First-principles data

formula & symmetry & system & functional & remark & electron effective mass m* [m0] \\
\hline
Y3AlO6 & R3 & on the lattice of In3AlO6 & DFT (PBE) & doubtful & 0.62 \\